rubidium strontium chromium oxide (Rb2SrCr2O8) (R-3m, no. 166), valence-band holes
functional: r2SCAN + spin-orbit coupling
Seebeck coefficient at 300 K and a carrier concentration of 1e+18 cm⁻³: 693 μV/K
Seebeck coefficient at 300 K and a carrier concentration of 1e+19 cm⁻³: 495 μV/K
Seebeck coefficient at 300 K and a carrier concentration of 1e+20 cm⁻³: 299 μV/K
Seebeck coefficient at 300 K and a carrier concentration of 1e+21 cm⁻³: 122 μV/K

LiZnPO4·H2O (Pna21, no. 33), electrons as charge carriers
functional: HSE06 + spin-orbit coupling
Seebeck coefficient at 300 K and a carrier concentration of 1e+18 cm⁻³: -412 μV/K
Seebeck coefficient at 300 K and a carrier concentration of 1e+19 cm⁻³: -220 μV/K
Seebeck coefficient at 300 K and a carrier concentration of 1e+20 cm⁻³: -72 μV/K

B1 PbTe, electrons as charge carriers
functional: r2SCAN + spin-orbit coupling
remark: The undoped crystal's own electrons and holes change the coefficient by 10 μV/K or more up to 10¹⁸ per cm³ at 300 K, up to 10¹⁹ at 600 K and up to 10¹⁹ at 900 K, and the second set's often at heavier doping and lower temperature too. Those values hang on the gap, and on giving electrons and holes the same relaxation time. r2SCAN usually makes a gap too narrow. HSE06 gives these bands a gap of 0.20 eV
Seebeck coefficient at 300 K and a carrier concentration of 1e+18 cm⁻³: -211 μV/K
Seebeck coefficient at 300 K and a carrier concentration of 1e+19 cm⁻³: -95 μV/K
Seebeck coefficient at 300 K and a carrier concentration of 1e+20 cm⁻³: -43 μV/K

Rb2PtCl6 (Fm-3m), holes
functional: r2SCAN + spin-orbit coupling
Seebeck coefficient at 300 K and a carrier concentration of 1e+18 cm⁻³: 733 μV/K
Seebeck coefficient at 300 K and a carrier concentration of 1e+19 cm⁻³: 535 μV/K
Seebeck coefficient at 300 K and a carrier concentration of 1e+20 cm⁻³: 337 μV/K
Seebeck coefficient at 300 K and a carrier concentration of 1e+21 cm⁻³: 143 μV/K

cubic CsCdCl3 (Pm-3m, no. 221), valence-band holes
functional: r2SCAN + spin-orbit coupling
Seebeck coefficient at 300 K and a carrier concentration of 1e+18 cm⁻³: 656 μV/K
Seebeck coefficient at 300 K and a carrier concentration of 1e+19 cm⁻³: 458 μV/K
Seebeck coefficient at 300 K and a carrier concentration of 1e+20 cm⁻³: 260 μV/K
Seebeck coefficient at 300 K and a carrier concentration of 1e+21 cm⁻³: 73 μV/K

tantalum nickel boride (TaNiB2) (Pnma, no. 62), valence-band holes
functional: HSE06 + spin-orbit coupling
Seebeck coefficient at 300 K and a carrier concentration of 1e+18 cm⁻³: 3 μV/K
Seebeck coefficient at 300 K and a carrier concentration of 1e+19 cm⁻³: 4 μV/K
Seebeck coefficient at 300 K and a carrier concentration of 1e+20 cm⁻³: 4 μV/K
Seebeck coefficient at 300 K and a carrier concentration of 1e+21 cm⁻³: 5 μV/K

lead lanthanum vanadium oxide (PbLa3VO8) (Cmcm, no. 63), electrons as charge carriers
functional: HSE06 + spin-orbit coupling
Seebeck coefficient at 300 K and a carrier concentration of 1e+18 cm⁻³: -730 μV/K
Seebeck coefficient at 300 K and a carrier concentration of 1e+19 cm⁻³: -532 μV/K
Seebeck coefficient at 300 K and a carrier concentration of 1e+20 cm⁻³: -335 μV/K
Seebeck coefficient at 300 K and a carrier concentration of 1e+21 cm⁻³: -148 μV/K

Cd2SnSiP4 (I-4, no. 82), valence-band holes
functional: r2SCAN + spin-orbit coupling
Seebeck coefficient at 300 K and a carrier concentration of 1e+18 cm⁻³: 558 μV/K
Seebeck coefficient at 300 K and a carrier concentration of 1e+19 cm⁻³: 364 μV/K
Seebeck coefficient at 300 K and a carrier concentration of 1e+20 cm⁻³: 190 μV/K
Seebeck coefficient at 300 K and a carrier concentration of 1e+21 cm⁻³: 70 μV/K

HgZn2S3 (Fdd2), electrons
functional: HSE06 + spin-orbit coupling
Seebeck coefficient at 300 K and a carrier concentration of 1e+18 cm⁻³: -271 μV/K
Seebeck coefficient at 300 K and a carrier concentration of 1e+19 cm⁻³: -105 μV/K
Seebeck coefficient at 300 K and a carrier concentration of 1e+20 cm⁻³: -28 μV/K

Ba(OCN)I (Pnma, no. 62), valence-band holes
functional: r2SCAN + spin-orbit coupling
Seebeck coefficient at 300 K and a carrier concentration of 1e+18 cm⁻³: 632 μV/K
Seebeck coefficient at 300 K and a carrier concentration of 1e+19 cm⁻³: 434 μV/K
Seebeck coefficient at 300 K and a carrier concentration of 1e+20 cm⁻³: 242 μV/K
Seebeck coefficient at 300 K and a carrier concentration of 1e+21 cm⁻³: 66 μV/K

magnesium indium gallium selenide (MgInGaSe4) (I-4, no. 82), electrons as charge carriers
functional: r2SCAN + spin-orbit coupling
Seebeck coefficient at 300 K and a carrier concentration of 1e+18 cm⁻³: -297 μV/K
Seebeck coefficient at 300 K and a carrier concentration of 1e+19 cm⁻³: -124 μV/K
Seebeck coefficient at 300 K and a carrier concentration of 1e+20 cm⁻³: -33 μV/K

orthorhombic TiNiSi (Pnma, no. 62), electrons as charge carriers
functional: r2SCAN + spin-orbit coupling
remark: The undoped crystal's own electrons and holes change the coefficient by 10 μV/K or more up to 10²⁰ per cm³ at 300 K, up to 10²¹ at 600 K and up to 10²¹ at 900 K, and the second set's often at heavier doping and lower temperature too. Those values hang on the overlap, and on giving electrons and holes the same relaxation time. HSE06 gives these bands no gap
Seebeck coefficient at 300 K and a carrier concentration of 1e+18 cm⁻³: -26 μV/K
Seebeck coefficient at 300 K and a carrier concentration of 1e+19 cm⁻³: -26 μV/K
Seebeck coefficient at 300 K and a carrier concentration of 1e+20 cm⁻³: -30 μV/K
Seebeck coefficient at 300 K and a carrier concentration of 1e+21 cm⁻³: -43 μV/K

yttrium gold oxide (YAuO2) (R-3m, no. 166), electrons as charge carriers
functional: HSE06 + spin-orbit coupling
Seebeck coefficient at 300 K and a carrier concentration of 1e+18 cm⁻³: -498 μV/K
Seebeck coefficient at 300 K and a carrier concentration of 1e+19 cm⁻³: -303 μV/K
Seebeck coefficient at 300 K and a carrier concentration of 1e+20 cm⁻³: -127 μV/K
Seebeck coefficient at 300 K and a carrier concentration of 1e+21 cm⁻³: -32 μV/K

La6ZnGe2S14 (P3, no. 143), valence-band holes
functional: r2SCAN + spin-orbit coupling
Seebeck coefficient at 300 K and a carrier concentration of 1e+18 cm⁻³: 532 μV/K
Seebeck coefficient at 300 K and a carrier concentration of 1e+19 cm⁻³: 338 μV/K
Seebeck coefficient at 300 K and a carrier concentration of 1e+20 cm⁻³: 174 μV/K
Seebeck coefficient at 300 K and a carrier concentration of 1e+21 cm⁻³: 76 μV/K

Sr3Ge2N2 (P21/m, no. 11), electrons as charge carriers
functional: HSE06 + spin-orbit coupling
Seebeck coefficient at 300 K and a carrier concentration of 1e+18 cm⁻³: -3 μV/K
Seebeck coefficient at 300 K and a carrier concentration of 1e+19 cm⁻³: -3 μV/K
Seebeck coefficient at 300 K and a carrier concentration of 1e+20 cm⁻³: -2 μV/K
Seebeck coefficient at 300 K and a carrier concentration of 1e+21 cm⁻³: -2 μV/K

lithium barium rhenium nitride (LiBa2ReN4) (P21/m, no. 11), valence-band holes
functional: HSE06 + spin-orbit coupling
Seebeck coefficient at 300 K and a carrier concentration of 1e+18 cm⁻³: 718 μV/K
Seebeck coefficient at 300 K and a carrier concentration of 1e+19 cm⁻³: 520 μV/K
Seebeck coefficient at 300 K and a carrier concentration of 1e+20 cm⁻³: 322 μV/K
Seebeck coefficient at 300 K and a carrier concentration of 1e+21 cm⁻³: 128 μV/K

MgMoO4 (C2/c), holes
functional: r2SCAN + spin-orbit coupling
Seebeck coefficient at 300 K and a carrier concentration of 1e+18 cm⁻³: 617 μV/K
Seebeck coefficient at 300 K and a carrier concentration of 1e+19 cm⁻³: 419 μV/K
Seebeck coefficient at 300 K and a carrier concentration of 1e+20 cm⁻³: 221 μV/K
Seebeck coefficient at 300 K and a carrier concentration of 1e+21 cm⁻³: 54 μV/K

Ag2SiS3 (Cmc21, no. 36), electrons as charge carriers
functional: HSE06 + spin-orbit coupling
Seebeck coefficient at 300 K and a carrier concentration of 1e+18 cm⁻³: -319 μV/K
Seebeck coefficient at 300 K and a carrier concentration of 1e+19 cm⁻³: -141 μV/K
Seebeck coefficient at 300 K and a carrier concentration of 1e+20 cm⁻³: -39 μV/K

MgHfNi2Bi2 (I-42d), holes
functional: r2SCAN + spin-orbit coupling
remark: The undoped crystal's own electrons and holes change the coefficient by 10 μV/K or more up to 10¹⁸ per cm³ at 300 K, up to 10¹⁹ at 600 K and up to 10²⁰ at 900 K, and the second set's often at heavier doping and lower temperature too. Those values hang on the gap, and on giving electrons and holes the same relaxation time. HSE06 gives these bands a gap of 0.26 eV
Seebeck coefficient at 300 K and a carrier concentration of 1e+18 cm⁻³: 293 μV/K
Seebeck coefficient at 300 K and a carrier concentration of 1e+19 cm⁻³: 172 μV/K
Seebeck coefficient at 300 K and a carrier concentration of 1e+20 cm⁻³: 72 μV/K
Seebeck coefficient at 300 K and a carrier concentration of 1e+21 cm⁻³: 34 μV/K

CdAlSbS (R3m, no. 160), valence-band holes
functional: r2SCAN + spin-orbit coupling
remark: The undoped crystal's own electrons and holes change the coefficient by 10 μV/K or more up to 10¹⁸ per cm³ at 600 K and up to 10¹⁹ at 900 K, and the second set's often at heavier doping and lower temperature too. Those values hang on the gap, and on giving electrons and holes the same relaxation time. r2SCAN usually makes a gap too narrow. HSE06 gives these bands a gap of 0.83 eV
Seebeck coefficient at 300 K and a carrier concentration of 1e+18 cm⁻³: 376 μV/K
Seebeck coefficient at 300 K and a carrier concentration of 1e+19 cm⁻³: 192 μV/K
Seebeck coefficient at 300 K and a carrier concentration of 1e+20 cm⁻³: 72 μV/K
Seebeck coefficient at 300 K and a carrier concentration of 1e+21 cm⁻³: 29 μV/K

HgGeSe (P3m1, no. 156), valence-band holes
functional: HSE06 + spin-orbit coupling
Seebeck coefficient at 300 K and a carrier concentration of 1e+18 cm⁻³: 331 μV/K
Seebeck coefficient at 300 K and a carrier concentration of 1e+19 cm⁻³: 245 μV/K
Seebeck coefficient at 300 K and a carrier concentration of 1e+20 cm⁻³: 88 μV/K
Seebeck coefficient at 300 K and a carrier concentration of 1e+21 cm⁻³: 19 μV/K

barium platinum zirconium oxide (Ba2PtZrO6) (Fm-3m, no. 225), electrons as charge carriers
functional: r2SCAN + spin-orbit coupling
Seebeck coefficient at 300 K and a carrier concentration of 1e+18 cm⁻³: -631 μV/K
Seebeck coefficient at 300 K and a carrier concentration of 1e+19 cm⁻³: -432 μV/K
Seebeck coefficient at 300 K and a carrier concentration of 1e+20 cm⁻³: -235 μV/K
Seebeck coefficient at 300 K and a carrier concentration of 1e+21 cm⁻³: -57 μV/K

silver vanadium sulfide (Ag3VS4) (Pmn21, no. 31), electrons as charge carriers
functional: HSE06 + spin-orbit coupling
Seebeck coefficient at 300 K and a carrier concentration of 1e+18 cm⁻³: -702 μV/K
Seebeck coefficient at 300 K and a carrier concentration of 1e+19 cm⁻³: -503 μV/K
Seebeck coefficient at 300 K and a carrier concentration of 1e+20 cm⁻³: -307 μV/K
Seebeck coefficient at 300 K and a carrier concentration of 1e+21 cm⁻³: -119 μV/K

RbH2PO2 (Pnma), holes
functional: r2SCAN + spin-orbit coupling
remark: The holes are so heavy that they may hop rather than move in bands, which the calculation assumes
Seebeck coefficient at 300 K and a carrier concentration of 1e+18 cm⁻³: 778 μV/K
Seebeck coefficient at 300 K and a carrier concentration of 1e+19 cm⁻³: 580 μV/K
Seebeck coefficient at 300 K and a carrier concentration of 1e+20 cm⁻³: 381 μV/K
Seebeck coefficient at 300 K and a carrier concentration of 1e+21 cm⁻³: 180 μV/K